Simulation summary

DFT-r2SCAN predicts that F6 Na2 Sb1 Tl1 (R3) has a principal component of the electric field gradient at the thallium site of -0.47 ×10²¹ V/m², a Tl quadrupolar asymmetry parameter ηQ of 0.00, a principal component of the electric field gradient at the antimony site of -25.0 ×10²¹ V/m², a Sb quadrupolar asymmetry parameter ηQ of 0.00, a Sb quadrupolar coupling constant CQ (absolute value) of 328 MHz and a highest NQR transition frequency for Sb of 98.4 MHz.
DFT-r2SCAN gives Ba3 In11 (Immm) a n(Ba 5p) per atom summed over filled states of 5.9, an occupied Ba 5p band center relative to the Fermi level of -13.99 eV, a n(In 5s) per atom summed over filled states of 1.2, an occupied In 5s band center relative to the Fermi level of -5.31 eV, a n(In 5p) per atom summed over filled states of 2.2 and an occupied In 5p band center relative to the Fermi level of -2.71 eV.